{"formula": "oxygen interstitial (O_i) in amorphous Ga-Zn oxide with Ga:Zn = 5:1", "case": "at a site where it rests at charge 0 as a peroxide ion, with O bonded to Ga at 1.87 Å, and O bonded to Ga at 1.87 Å, Ga at 2.11 Å", "xc": "HSE06 hybrid DFT", "remark": "a learned potential made the glass; not checked against measurements, and a related check on crystals missed; the RPA puts such levels lower in energy; one site in one model; includes a lasting rearrangement of the glass", "(0/2−) CTL below the CBM [eV]": 1.90}
{"formula": "cubic cobalt disilicide (CoSi2)", "sg": "Fm-3m", "case": "free-standing (100) slab, 0.44 nm thick,, 3 atomic planes thick, silicon outermost on each side", "xc": "r2SCAN meta-GGA", "remark": "this method missed its lab check on elements' work functions", "WF [eV]": 4.68}
{"formula": "hydroxylated (-111) surface of monoclinic ZrO2, with 4.5 bridging OH groups per nm²", "case": "reaction O-H* + HfCpCl3 → O-HfCl3* + CpH (HfCpCl3 = trichloro(cyclopentadienyl)hafnium), 1.33 nm² supercell", "xc": "rev-vdW-DF2//r2SCAN+rVV10", "remark": "r2SCAN+rVV10 missed its lab check on barriers; a higher saddle may lie on the way", "ΔE_TS (vs. separated reactants) [eV]": -1.48}
{"formula": "gaseous SnCl2Br", "case": "name: bromodichlorotin", "xc": "ωB97M-V//ωB97X-D3(BJ)", "Cl 3p contribution to the orbital from which the electron is removed in vertical ionisation [%]": 27, "Sn 5s contribution to the orbital from which the electron is removed in vertical ionisation [%]": 27, "Sn 5p contribution to the orbital from which the electron is removed in vertical ionisation [%]": 24, "Br 4p contribution to the orbital from which the electron is removed in vertical ionisation [%]": 18, "r_rms (ionized orbital, vertical ionization) [Å]": 2.1}
{"formula": "Cl substituting for Ti at the (101) twin boundary in C54 TiSi2", "case": "2.49 solute atoms per square nanometre, a-axis shortest, c-axis longest", "xc": "r2SCAN + Landauer transport", "remark": "this method missed its lab check on pure metals' clean boundaries; may not be converged", "solute-induced increase in specific grain boundary resistance [fΩ m²]": 1.18, "area-normalized resistance [fΩ m²]": 2.16, "mean reflection coefficient for electrons [%]": 58.1, "Landauer conductance per unit area [×10¹⁵ S/m²]": 0.2693}
{"formula": "an isolated pair of neutral Mn and Fe atoms", "case": "lowest electronic state found, spin-unrestricted", "xc": "scalar-relativistic r2SCAN", "net number of unpaired electrons at 0.3 Å": 1, "net number of unpaired electrons at 0.35 Å": 1, "net number of unpaired electrons at 0.4 Å": 1, "net number of unpaired electrons at 0.45 Å": 1, "net number of unpaired electrons at 0.5 Å": 1, "net number of unpaired electrons at 0.6 Å": 3}
{"formula": "the gas-phase reaction Hf(MeCp)2(CH3)2 + HOSiH2OSiH2OH → Hf(OSiH2OSiH2OH)(MeCp)(CH3)2 + MeCpH", "case": "path: direct proton transfer from the second OH; second reactant: a molecular model of a pair of neighbouring silanols; surface modeled: silica; MeCpH: 1-methylcyclopentadiene", "xc": "PW6B95-D3(BJ)//ωB97X-D3(BJ)", "remark": "not checked against measurements; part of the path wasn't followed, so the barrier may be higher", "298 K enthalpy of the transition structure for elementary step 2 of 2 on the singlet PES relative to infinitely separated reactants [kJ mol⁻¹]": 38.6}
{"formula": "interstitial N2 molecule in Ga2O3 (amorphous)", "case": "E_C − E_F = 0 eV, reference: N2(g)", "xc": "HISS", "remark": "a learned potential made the glass; not checked against measurements; without dispersion", "standard deviation σ of ΔE_f(q = 0) over sites adjoining voids [eV]": 0.57}
{"formula": "oxidation of the Ge–Si bond in the SiGe cluster model Ge(GeH3)(SiH3)(OH)-SiH3 by H2O2 in aqueous solution", "case": "+3 explicit H₂O, c(etchant) = 1 mol/L, stepwise oxidation, alternative to the most favorable path found", "xc": "ωB97M-V/SMD//B3LYP-D4", "remark": "this method missed its lab check; rough, as a constrained structure stands in for a saddle; ωB97M-V's barriers for Ge and SiGe are far above those from measured etch rates", "Gibbs free energy barrier at 25 °C (largest rise from the reactants or any preceding minimum) [kJ mol⁻¹]": 92.5}
{"formula": "TlBi2", "sg": "P6/mmm", "case": "r2SCAN structure", "xc": "r2SCAN with spin–orbit coupling + Boltzmann transport with a constant relaxation time", "remark": "the same calculation in r2SCAN missed its lab check on Hall coefficients for a constant mean free path; without dispersion, so weakly bound layers or chains may lie too far apart; the lattice has imaginary phonons at 295 K in one or more functionals; a component's sign depends on the scattering that is assumed", "low-field ordinary Hall constant at 295 K for a field applied along the a direction (positive if hole-like) [×10⁻¹⁰ m³/C]": -0.028, "low-field ordinary Hall coefficient R_H at 295 K for B ∥ c [×10⁻¹⁰ m³/C]": -3.78, "ordinary ⟨R_H⟩ (295 K, B → 0, orientation average) [×10⁻¹⁰ m³/C]": -1.28}
{"formula": "aqueous conversion of [MoO2Cl(OH)(H2O)2] (distorted octahedral, singlet) to [MoO2Cl(OH)] (tetrahedral, singlet)", "case": "balanced with H2O(l)", "xc": "ωB97M-V/SMD//B3LYP-D4 with no outer waters", "remark": "not checked against measurements", "standard Gibbs energy change (ΔG°, 25 °C) [kJ mol⁻¹]": 6.2}
{"formula": "orthorhombic LiBaGe2", "sg": "Pnma", "case": "relaxed using the r2SCAN functional, b the shortest axis and c the longest", "xc": "LAK + Boltzmann transport with a constant relaxation time", "remark": "the same calculation in r2SCAN missed its lab check on Hall coefficients for a constant mean free path; the mean Hall coefficient's sign depends on the scattering that is assumed; so anisotropic that a polycrystal's value can lie far from the mean", "low-field ordinary Hall constant at 295 K for a field applied along the a direction (positive if hole-like) [×10⁻¹⁰ m³/C]": 5.66, "ordinary Hall effect (OHE) coefficient in a weak b-axis magnetic field at 295 K (negative for electrons) [×10⁻¹⁰ m³/C]": 3.23, "low-field ordinary Hall coefficient R_H at 295 K for B ∥ c [×10⁻¹⁰ m³/C]": 3.16, "ordinary ⟨R_H⟩ (295 K, B → 0, orientation average) [×10⁻¹⁰ m³/C]": 4.02}
{"formula": "unsupported 8-cation-layer slab model of the (10-10) surface of α-Al2O3 (corundum, R-3c)", "case": "4.8 x 4.8 x 13.0 Å reference cell for hkl, uncovered surfaces", "xc": "r2SCAN+rVV10", "remark": "not checked against measurements; the k-mesh can miss a band edge", "mean ionization potential (IP) of the top and bottom surfaces [eV]": 7.23, "mean of the top- and bottom-surface EAs [eV]": 2.69, "theoretical band gap E_g (counting any surface states) [eV]": 4.54}
{"formula": "amorphous InGaZnO4 quenched at 3 K/ps", "case": "O atom (bonded to 1 In and 3 Zn; 3.22 Å from the defect) at interstitial H (charge -1; as H on metal; nearest metals Zn at 1.8 Å, In at 2.0 Å, Zn at 2.1 Å, Ga at 3.1 Å and Ga at 3.4 Å)", "xc": "HSE06 on r2SCAN geometries", "remark": "such values missed their lab check; a learned potential made the glass; usually not the lowest form at this charge; includes a lasting rearrangement of the glass", "¹⁷O quadrupole coupling C_Q (eQV_zz/h) [MHz]": -0.99}
{"formula": "formation of 2 H* from surface-bound H2 on the (110) facet of Mo with N(CH3)2 already adsorbed at an areal density of 4.5 nm⁻²", "case": "surface cell area 1.12 nm²", "xc": "harmonic transition-state theory on rev-vdW-DF2", "remark": "this method missed its lab check on clean surfaces' barriers; the layer rearranges into a higher form than its reference, and a lower one may exist; no saddle, as the path falls straight to the products", "base-10 logarithm of the per-site reverse rate constant in s⁻¹ at 300 °C and unit coverages": 2.1, "common logarithm of the reaction probability per surface collision from the gas phase at 300 °C, layer blocking not included": -1.1}
{"formula": "hydrogen interstitial (H_i) in amorphous In-Zn oxide with In:Zn = 1:2", "case": "156-atom cell, configuration 1", "xc": "r2SCAN meta-GGA", "remark": "a learned potential made the glass; the activation energy is too high, to judge by measurements", "migration energy for long-range transport measured from the global-minimum site, charge state +1 [eV]": 1.19}
{"formula": "bare (110)-oriented tungsten surface", "case": "ordered monolayer of the sulfonic acid C6H6O3S (R-SO3H → RSO3* + ½ H2, R = phenyl)", "xc": "r2SCAN+rVV10 on rev-vdW-DF2 geometries", "remark": "not checked against measurements; a small difference, which magnifies errors", "grafting energy per additional molecule between grafting densities of 3.54 and 4.04 nm⁻² (negative = favourable) [eV]": -4.1, "grafting energy per additional molecule between grafting densities of 4.04 and 4.72 nm⁻² (negative = favourable) [eV]": -3.5}
{"formula": "orthorhombic CaSn", "sg": "Cmcm", "case": "DFT-r2SCAN optimised structure, c_0 < a_0 < b_0", "xc": "DFT (PBEsol)", "Sharvin conductance per unit area through the (001) plane [×10¹⁵ S/m²]": 0.346, "Sharvin conductance per unit area through the (100) plane [×10¹⁵ S/m²]": 0.257, "Sharvin conductance per unit area through the (010) plane [×10¹⁵ S/m²]": 0.214, "Sharvin conductance per unit area through the (110) plane [×10¹⁵ S/m²]": 0.265, "Sharvin conductance per unit area through the (101) plane [×10¹⁵ S/m²]": 0.322, "Sharvin conductance per unit area through the (011) plane [×10¹⁵ S/m²]": 0.331}
{"formula": "gas-phase reaction SiH2Cl2 + NH3 → SiHCl2(NH2) + H2", "xc": "CCSD(T)//PBE0-D3(BJ)", "reaction enthalpy change, ΔH_rxn (298 K) [kJ mol⁻¹]": -59.3}
{"formula": "Lu,Ta-codoped polar orthorhombic Hf0.5Zr0.5O2 (Pca2₁) with 6.25% Lu and 6.25% Ta on the cation sites", "case": "zero pressure, one Hf14Zr14Lu2Ta2O64 SQS", "xc": "HSE06 on r2SCAN+rVV10 geometries", "remark": "not checked against measurements", "theoretical band gap E_g (counting any defect levels) [eV]": 5.33}
{"formula": "clean Si(001)-2×1 with one Ge atom at the nearest top-layer site of the same type, not bonded to the site", "case": "reaction PH3(g) → PH2* + H* (dissociative adsorption) at the two atoms of one dimer (bare Si and bare Si), 2.36 nm² surface cell", "xc": "r2SCAN+rVV10", "remark": "this method missed its lab check on barriers; the adsorbed state is at another site", "barrier height referenced to the adsorbed state [eV]": 0.80}
{"formula": "wurtzite Al0.75Sc0.25N with Y on 2.08% of the cation sites", "case": "stress-free, one quasi-random Al35Sc12YN48 cell, lowest unconstrained path found for polarization reversal in 48 formula units", "xc": "HSE06 on r2SCAN+rVV10 geometries", "remark": "not checked against measurements", "switching barrier E_b [meV per formula unit]": 70.4}
{"formula": "one W atom on free-standing pristine monolayer 1T-HfS2", "xc": "HSE06+rVV10 on r2SCAN+rVV10 geometries", "remark": "not checked against measurements", "out-of-plane migration barrier through the layer from the landing site [eV]": 2.65}
{"formula": "gas-phase reaction e + IrF3Cl → IrF3 + Cl⁺ + 2e", "xc": "CCSD(T)//ωB97X-D3(BJ)", "remark": "not checked against measurements", "reaction threshold energy from thermochemistry at 0 K [eV]": 15.73}